With PBE, we obtain for the (110) surface of half-Heusler ScAuSn [F-43m] (9.2 Å film) a nearest-neighbor distance averaged over all atoms of 2.770 angstrom, a z_max − z_min of the slab's atomic positions of 7.423 angstrom and a shortest interatomic contact of 2.688 angstrom.
With rVV10, we obtain for a sheet of MgSiTe3 [R3m] (3 layers) an electronic DOS in a window of about ±0.2 eV centered on the Fermi energy of 0.482 states/eV per atom.
With PBEsol, we obtain for GaAl4As5 [Imm2] a volume per atom of 22.9 Å³/atom.
Calculations on the (0 1 0) surface plane of Ti4CN3 [C2/m] (4.5 Å thick film) with PBEsol yield a nearest-neighbor distance averaged over all atoms of 2.052 angstrom, a z_max − z_min of the slab's atomic positions of 3.135 angstrom and a shortest interatomic contact of 2.003 angstrom.
With PBE, we obtain for the (1 0 0) surface plane of anduoite (RuAs2) (13.6 Å thick film) a work function of 4.71 eV.
Calculations on YTaBr8 [P2] with PBE+D3(BJ) (remark: doubtful) yield a harmonic average of the effective mass of holes over crystal directions of 1.536 m_e.
Calculations on the (11-20) surface plane of CoAuIn2Al2 [R-3m] (6.3 Å thick film) with PBEsol yield an electronic DOS in a window of about ±0.2 eV centered on the Fermi energy of 0.654 states/eV per atom.
Calculations on the (1 1 0) surface plane of B2 MgSc [Pm-3m] (15.1 Å thick film) with r2SCAN yield a theoretical VBM–CBM gap of 0.00 eV.
With PBE0, we obtain for K9Te3H2F [P-3m1] a theoretical VBM–CBM gap of 4.60 eV.
With PBE0, we obtain for ReNCl4 [I4] a theoretical E_gap (HOMO-LUMO) of 2.492 eV.
With MACE-MPA-0 (machine-learned potential), we obtain for FeCu [P4/mmm] a bulk modulus K of 149 GPa.
With SevenNet-l3i5 (machine-learned potential), we obtain for a neutral Al-site vacancy (V_Al) in rhombohedral perovskite AlLaO3 (40-atom cell, μ_i = μ_i(pure element)) a defect formation energy of 11.23 eV.